Computed values

Within GGA-PBEsol, HfTi4C5 in I4/mmm is found to have an elastic stiffness coefficient c33 of 552.8 GPa, an elastic stiffness coefficient c44 of 168.0 GPa, a VRH Poisson's ratio of 0.211, a polycrystalline longitudinal sound velocity of 8.594 km s⁻¹, a shear sound speed (polycrystalline) of 5.203 km s⁻¹ and an elastic Debye temperature θ_D of 784.0 K.
Sn_{Zn}^0 (6-fold site) in SnZn4GeO8 in C2/m, #12 (28-atom cell, from the pure elements) was studied in r²SCAN, where its E_f equals 3.21 eV.
the (110) Ru4Y5Ca surface in P4/mmm, #123 (9.6 Å film) was studied in MACE-MPA-0 (machine-learned potential), where its surface energy per unit area equals 1.05 J/m².
Within GW (G₀W₀@r2SCAN), a sheet of AgBSe2 in P-1 (1 layer) is found to have a computed E_g (direct) of 3.511 eV.
Within HSEsol, Cu2Ag2TeO6 in C2/m, #12 (remark: not the ground state) is found to have a computed energy band gap of 2.05 eV.
Within r²SCAN, the (100) InP surface in P4_2/mnm, #136 (10.8 Å film) is found to have a CBM depth below vacuum of 3.98 eV. Experiment gives InP (F-43m) an electron affinity of 4.3 eV ((100) face, cleaned and annealed surface, UV photoemission).
the (110) IrFe2Zr3 surface in P4/mmm, #123 (4.5 Å film) was studied in HSE (remark: doubtful), where its net magnetic moment μ equals 0.39 μB/atom.
Au substituting for Cd (site 2 of 2) in Cd2InAl3O8 in Cm (1 in 4) was studied in GGA-PBEsol (remark: doubtful), where its computed largest energy gap near the Fermi level equals 0.972 eV.
the (11-20) PdCo2La6 surface in P-31m, #162 (13.9 Å film) was studied in SG4, where its density of states within about 0.2 eV of the Fermi energy equals 1.104 states/eV per atom.
the (010) CrAs2 surface in Cmc2_1, #36 (17.0 Å film) was studied in MS-B86bl, where its work function Φ equals 4.80 eV.
Re substituting for Mo in MoP in P3m1 (1 in 18) was studied in r²SCAN, where its energy of substitution equals 0.77 eV.
YCa4Se5 in I4/m, #87 was studied in r2SCAN+rVV10, where its mean atomic volume equals 25.1 Å^3/atom.
TiK2RbCl6 in R-3, #148 was studied in PET-OMat-S (machine-learned potential), where its VRH shear modulus G equals 6.08 GPa, its E_VRH equals 16.16 GPa, its elastic stiffness coefficient c11 equals 25.58 GPa, its elastic stiffness coefficient c12 equals 13.28 GPa, its elastic stiffness coefficient c13 equals 9.61 GPa and its elastic stiffness coefficient c33 equals 25.20 GPa.
AlCrF6 in R-3, #148 was studied in LMBJ, where its max. atomic spin moment m_s equals 2.740 μ_B.
the (11-20) AuSrAs surface in P-6m2, #187 (8.8 Å film) was studied in HSE12s, where its computed energy band gap equals 0.33 eV.
Within MACE-MPA-0 (machine-learned potential), Co4Rh3Ru5 in P3m1, #156 is found to have a bulk modulus K of 269 GPa.
the (110) Al5Fe3 surface in P4/mmm, #123 (4.1 Å film) was studied in PBEsol+DMFT, where its largest lasting magnetic moment of any d shell in the paramagnetic regime equals 1.710 μ_B, its maximum instantaneous local moment of a d shell equals 2.258 μ_B and its mass enhancement m*/m equals 3.650.
Within HSE, the (100) MnSrGe surface in P4/nmm, #129 (4.0 Å film) (remark: doubtful: it includes the strain energy of another functional's geometry) is found to have a surface energy per unit area of 0.89 J/m².
Within r²SCAN, Cd_{Pd} (site 1 of 2) in Pd2WNbSi2 in P2_1/m, #11 (1 in 8) is found to have a length of lattice vector a of 6.430 Å, a b-axis lattice constant of 3.705 Å, a unit-cell parameter c of 7.547 Å, an average bond length at the dopant site (4 nearest neighbors) of 2.594 Å and a relative change in volume per atom of 1.677 %.
Within HISS, MnRbCs2O4 in Imm2, #44 is found to have a computed energy band gap of 4.56 eV.
Within r2SCAN+SOC, ScY3Ge8 in C222, #21 (remark: doubtful: it includes the strain energy of another functional's geometry) is found to have a ΔE_f of -0.51 eV/atom.
Pt_{Ni} in NiCo2PdGe2 in P3m1, #156 (1 in 6) was studied in BLYP, where its density of states within about 0.4 eV of the Fermi energy equals 0.786 states/eV per atom, its DOS spin polarization near E_F equals -5.48 % and its max. atomic spin moment m_s equals 0.219 μ_B.
NiTaHf2 in P4/mmm, #123 was studied in PET-OMat-S (machine-learned potential), where its VRH shear modulus G equals 57.24 GPa, its E_VRH equals 151.8 GPa, its elastic stiffness coefficient c11 equals 230.1 GPa, its elastic stiffness coefficient c12 equals 115.0 GPa, its elastic stiffness coefficient c13 equals 108.4 GPa and its elastic stiffness coefficient c33 equals 189.5 GPa.
Within WC, Bi_{Hg} in ZnHgMgTe3 in Cm, #8 (1 in 6) (remark: doubtful: it includes the strain energy of another functional's geometry) is found to have an energy of substitution of 1.50 eV.
the (001) Nb2FeO6 surface in C2/m, #12 (11.9 Å film) was studied in HSE, where its ionisation energy equals 5.16 eV.
Co_{Mn}^0 in CoMnSi2 in P4/mmm, #123 (32-atom cell) was studied in WC, where its density of states within about 0.4 eV of the Fermi energy equals 0.446 states/eV per atom.
Al2GaB2As5 in R3m, #160 was studied in PET-OMat-S+D3(BJ) (machine-learned potential), where its wavenumber of the lowest-lying optical phonon at the Brillouin zone centre (negative if imaginary) equals 48.44 cm-1.
the (110) GaGe2Bi surface in I-42d, #122 (4.2 Å film) was studied in r2SCAN+SOC, where its computed energy band gap equals 0.00 eV.
Ta5Nb3C2N2 in P3m1 was studied in r2SCAN-L, where its density of states within about 0.4 eV of the Fermi energy equals 0.387 states/eV per atom.
AlPt2Y in R-3m, #166 was studied in r²SCAN, where its density of states within about 0.4 eV of the Fermi energy equals 0.449 states/eV per atom.
Within r²SCAN, AuPd2Pt in C2/m, #12 is found to have a density of states within about 0.4 eV of the Fermi energy of 1.209 states/eV per atom.
Within GGA-PBEsol, SnPb4SeTe4 in R-3m, #166 (remark: without LO-TO splitting) is found to have a highest Γ-point phonon frequency of 134 cm-1.